Simulation summary

compound & system & method & remark & result \\
\hline
the reaction W((CH3)3CN)* → W(CH3C(CH2)(CH3)N)* + H* on W(110) & - & rev-vdW-DF2 & this method missed its lab check; a bond is so stretched that an adsorbate may be little more than its pieces; a ligand is bound by another atom than usual; the barrier may be too low, as DFT didn't follow the whole path & activation energy from the adsorbed reactant 0.68 eV \\
reaction Mo(C6H6)2* → Mo(cyclo[CCHCHCHCHCH])(C6H6)* + H* on Si-terminated tetragonal MoSi2(112) precovered with 4.8 I per nm² & 1.65 nm² cell & rev-vdW-DF2 & this method missed its lab check on clean surfaces' barriers; includes a transfer of charge that depends on the cell, and is probably overstated; the surface itself rearranges; the layer rearranges into a higher form than its reference, and a lower one may exist; only an estimate, as no saddle converged & activation energy from the adsorbed reactant 1.35 eV \\
the reaction MoO(acac)2* → MoO(acac)* + acac* on Mo(111) & acac: acetylacetonate & optB88-vdW//rev-vdW-DF2 & the same calculation in rev-vdW-DF2 missed its lab check; the saddle has no imaginary mode on a rigid slab; the barrier may be far too high, as the path may not begin at the reactant's lowest pose; DFT didn't follow the whole path & activation energy from the adsorbed reactant 0.34 eV \\
reaction N$_2$H$_4$* → NH$_2$NH* + H* on Ru(0001) precovered with 1.3 DMPD per nm² & 1.59 nm² cell, dmpd: 2,4-dimethylpentadienyl & rev-vdW-DF2 & this method missed its lab check on clean surfaces' barriers & activation energy from the adsorbed reactant 0.80 eV; activation energy of the reverse reaction from the separately adsorbed products 1.52 eV \\